[r²SCAN] BaPd5Ge3 (space group Cmcm): calculated density = 8.71 g/cm^3, decomposition energy (negative if stable) = -18 meV/atom, E_coh = 4.45 eV atom⁻¹, N(EF) = 0.40 per eV per atom
[r²SCAN] hexagonal Ti2P (space group P-62m): calculated density = 4.77 g/cm^3, decomposition energy (negative if stable) = 13 meV/atom, E_coh = 5.40 eV atom⁻¹, N(EF) = 0.90 per eV per atom [experiment: Ti2P (phase not stated): density 4.67 g/cm³ (X-ray)]
[r²SCAN] hexagonal Ra3Co(CN)3 (space group P63/m): calculated density = 6.11 g/cm^3, decomposition energy (negative if stable) = -90 meV/atom, E_coh = 5.25 eV atom⁻¹
[r²SCAN] monoclinic Y2Os3B5 (space group C2): calculated density = 9.74 g/cm^3, decomposition energy (negative if stable) = 21 meV/atom, E_coh = 6.93 eV atom⁻¹, N(EF) = 0.29 per eV per atom